Simulation summary

formula, case, theory, remark, change from the bulk in the spacing between cation layers 3 and 4 (counted from the polarization's positive face) [%], change from the bulk in the spacing between cation layers 5 and 6 (counted from the polarization's positive face) [%], change from the bulk in the spacing between cation layers 6 and 7 (counted from the polarization's positive face) [%]
Pca2_1 HfO2 (101) slab in vacuum (8 cation layers), "polar axis along c, under +1.5% biaxial strain, clean surfaces", r2SCAN+rVV10, this method missed its lab check; it may have no barrier to the lower form; only metastable, -7.0, -1.7, 13.8